First-principles data

| formula | space group | case | functional | remark | result |
|---|---|---|---|---|---|
| chalcopyrite LiInTe2 | I-42d | (110) surface | DFT-r2SCAN | on (110), nearest to In and Te | EFS(CH4 dissociation, adjacent fragments, r²SCAN) 1.00 eV |
| monoclinic Ba2Bi2O5 | P2_1/c, monoclinic | - | DFT-HSE06 | - | calculated band gap Eg 2.93 eV |
| orthorhombic TiCoP | Pnma, orthorhombic | - | DFT-r2SCAN | - | crystallographic density Dx 6.36 g/cc; energy relative to competing phases -153 meV/atom; cohesive energy (E_coh) 5.40 eV per atom; density of states at the Fermi energy 0.17 per eV per atom |
| orthorhombic Mg2CdTe3 | Cmc2_1, orthorhombic | (310) surface plane | DFT-r2SCAN | - | surface energy γ 0.31 J/m^2 |
| tetragonal HgBeTe2 | I-42d, tetragonal | - | DD-RSH-CAM with spin-orbit coupling | - | calculated Eg^dir − Eg (DD-RSH-CAM) 0.00 eV |
| tetragonal YCr2Si2C | P4/mmm, tetragonal | - | DFT-r2SCAN | - | mean atomic volume 13.9 Å3/atom |
| cubic Ba2ZnTeO6 | Fm-3m, cubic | - | DFT-r2SCAN | - | shear modulus μ 60 GPa; elastic modulus (E) 156 GPa |
| orthorhombic Cd2ZnSe3 | Imm2, orthorhombic | Ni at an interstitial site (Ni_i) | the study of a defect in DD-RSH-CAM (with r2SCAN+rVV10's lattice and size correction) | - | distance of the deepest charge transition level from the closer band edge, calculated with DD-RSH-CAM 0.81 eV |